Compound  Case  Method  Remark  Result
MoO2(acac)2 adsorbed on Mo(110) precovered with 4.6 H per nm²  1.75 nm² cell, acac: acetylacetonate  rev-vdW-DF2  an adsorbed state may be short-lived  shortest bond from adsorbate Mo to surface Mo 2.57 Å; shortest C–Mo bond length between adsorbate and surface 2.27 Å; shortest H–Mo bond length between adsorbate and surface 2.17 Å; shortest O–Mo bond length between adsorbate and surface 2.04 Å; length of the longest C-C bond within the adsorbed species 1.53 Å; largest Mo-O bond length inside the adsorbate 2.19 Å
Mo(HCl)(NH) on β-Mo2N(001) with both Mo and N atoms in the terminating layer  -  rev-vdW-DF2  some starts fell apart, so it may be short-lived  shortest bond from adsorbate Mo to surface Mo 2.39 Å; shortest N–Mo bond length between adsorbate and surface 2.15 Å; intra-adsorbate Mo–Cl bond length 2.50 Å; intra-adsorbate Cl–H bond length 1.32 Å; intra-adsorbate Mo–N bond length 1.93 Å; intra-adsorbate N–H bond length 1.02 Å